Computed values

elementary step CH3CH2I* → CH2CH2I* + H* on (CH3)3CN-covered Mo(110) with 2.9 preadsorbed (CH3)3CN per nm², surface cell area 1.75 nm² by rev-vdW-DF2 (remark: this method missed its lab check on clean surfaces' barriers; the barrier may be too high, as the path starts above the reactants' lowest state; the path may rise further; any barrier to entering the layer is left out; only an estimate, as no saddle converged; further bonds break past the saddle) => energy of the transition state relative to the gas-phase reactant -0.22 eV
aqueous-phase ligand exchange [Ru(C3H2O4)(H2O)4] + C3H2O4²⁻ → [Ru(C3H2O4)2(H2O)2]²⁻ + 2 H2O, ligand, in any protonation state: malonate by r²SCAN-D4/SMD//B3LYP-D4 with 12 explicit outer waters (remark: the same calculation in ωB97M-V/SMD missed its lab check; the method's mean absolute error on like measurements is 2.9 log units) => log10 of the binding constant at 25 °C 4.6
Zn2SnO4 (P4122), with 12.5% of Zn replaced by In (3.1 × 10^21 cm^-3), charge-neutral periodic doping, site bonded to 4 oxygen atoms, cell fixed to the undoped r2SCAN lattice, dopant site symmetry 2, no spin-orbit interaction by HSE06 on r²SCAN geometries (remark: this method missed its lab check; another form is close in energy, and other methods may prefer it) => optical effective mass of the electrons 0.534 m_e, unscreened plasma energy 2.82 eV
near-interfacial V_O defect containing 2 added F atoms, m-HfO2(001) on a-SiO2, at a depth of 5.9 Å in monoclinic HfO2 from interface 1 by HSE06 (remark: one site in one model; its depth differs with its charge; this method missed its lab check) => isotropic Hf-177 hyperfine coupling of the atom with the most spin (charge state -1) -12.8 MHz
O grain-boundary diffusion in fcc Ag along the Σ5 (310)[001] symmetric tilt boundary by PBEsol (remark: the same calculation in r2SCAN missed its lab check) => energy of the substitutional O above the most stable state of O there 0.44 eV, energy of the interstitial O above the most stable state of O there 0.00 eV
the aqueous cleavage of the Si-O bond of SiF3-OTi(OH)3 (a cluster model of a silicate of Ti) by water (helped by H3PO4), 3 further explicit waters, etchant at 1 mol/L, associative path by LC-ωPBE-D3(BJ)/SMD//B3LYP-D4 (remark: this method missed its lab check; includes the metal's uptake of water; the metal may hold too few waters; forms with a further bridge, which can be much lower, were left out) => Gibbs energy of the third intermediate relative to the separated reactants (adduct, 25 °C) 3.0 kJ/mol, Gibbs energy of the fourth transition state relative to the separated reactants (Si-O breaks and H transfer, 25 °C) 32.7 kJ/mol, Gibbs energy of the product complex relative to the separated reactants (25 °C) 15.9 kJ/mol
HfO2 on Si(001), Hf atom (bonded to 6 O at 2.06 to 2.42 Å; 2.1 Å from the defect's centre; 6.8 Å into the amorphous HfO2 from the interface) at an O vacancy (charge 0; 5.3 Å into the amorphous HfO2 from the interface) in a stack by r²SCAN ΔSCF on HSE06 geometries (remark: atoms' shifts narrowly missed their lab check; one small model of the interface; the frozen core made Hf's shifts 21% too large in test molecules) => core-level Hf 4f binding-energy shift (relative to the same atom without the defect) -0.51 eV
aqueous [Cu(C6H12NO4)(H2O)2]⁺, octahedral, doublet, ligand bound by 2 alcohol OH, 1 amine N and 1 carboxyl O, protonated at coordinated alcohol O ×2; ligand, in any protonation state: bicinate by B3LYP-D4/C-PCM with 12 explicit outer waters => mean bond length from Cu to the ligand's carboxyl O 1.952 Å, mean bond length from Cu to the ligand's amine N 2.109 Å, mean bond length from Cu to the ligand's alcohol OH 2.431 Å, mean bond length from Cu to water 2.026 Å, number of hydrogen bonds donated to the outer waters 6, number of hydrogen bonds accepted from the outer waters 5
oxygen vacancy in amorphous In–Sb–O (In:Sb = 5:1), per-site values, averaged by HSE06 + transition-state theory with r²SCAN prefactors (remark: a learned potential made the glass; not checked against measurements) => log10 of the lowest-barrier hop's rate per second (charge +2, the vacancy moves, at 100 °C) 5.6, log10 of the lowest-barrier hop's rate per second (charge +2, the vacancy moves, at 250 °C) 7.7, log10 of the lowest-barrier hop's rate per second (charge +2, the vacancy moves, at 400 °C) 8.9
rock-salt MgO with 4 Y for Mg and 2 Mg vacancies in 16 formula units, lowest arrangement found, stress-free, space group C2, pseudocubic axes a ≤ b ≤ c, single domain at 0 K and fixed strain by LDA (remark: the same calculation in r2SCAN+rVV10 missed its lab check; r2SCAN+rVV10 misses the rise in permittivity seen in real (Be,Mg)O films) => lowest principal static permittivity 11.0, middle principal static permittivity 26.0, highest principal static permittivity 29.3
underdense amorphous InGaZnO4 of density 4.75 g/cm³, O atom (bonded to 2 Ga and 1 Zn; 3.61 Å from the defect) at an O vacancy with one H 4.3 Å away (charge +1; as H on metal; the missing O was bonded to 2 In and 1 Ga; the metals nearest to the vacant site are Ga at 1.9 Å, In at 2.4 Å, In at 2.9 Å, Zn at 3.3 Å and Zn at 4.0 Å) by HSE06 on r²SCAN geometries (remark: such values missed their lab check; a learned potential made the glass) => quadrupole coupling C_Q of ¹⁷O 5.60 MHz
TaN(100) (cubic, clean, distorted), C atom (in C12H30N4W; bonded to N and 3 C; one of 2 alike) of reacted W(NtBu)2(NMe2)2 (split into C10H24N3W (on N and Ta) and C2H6N (on Ta)), adsorbate coverage of 0.65 per nm² by r²SCAN+rVV10 (remark: the thin slab distorts; the surface is metastable, as it has a lower form; other products may be lower) => bond length C-N 1.48 Å, shortest bond length C-C 1.53 Å, longest bond length C-C 1.54 Å, height above the adsorbate-free surface's top heavy atom 2.7 Å